First-principles data

According to r2SCAN+rVV10, an Ir$_{2}$P(100) (Fm$\bar{3}$m)/BaCu$_{2}$O$_{2}$(001) (I4$_{1}$/amd) junction has a shortest distance across the interface of 2.19 angstrom and an interfacial dipole energy of 2.61 eV.
According to r2SCAN+rVV10, a GdSb(100) (Fm$\bar{3}$m)/HgCdTe$_{2}$(001) (P$\bar{4}$m2) [zincblende (100)] junction has a shortest distance across the interface of 3.07 angstrom and an interfacial dipole energy of -0.460 eV.
According to r2SCAN+rVV10, Fm-3m Ag(111) on P-3m1 Ge2Sb2Te5(0001) has a shortest distance across the interface of 2.79 angstrom and an interfacial dipole energy of 0.351 eV.
At the r2SCAN+rVV10 level, an InTe(100) (Fm$\bar{3}$m)/AlInP$_{2}$(001) (P$\bar{4}$m2) [zincblende (100)] junction, coincidence cell 2 shows a shortest distance across the interface of 2.50 angstrom and an interfacial dipole energy of 0.0186 eV.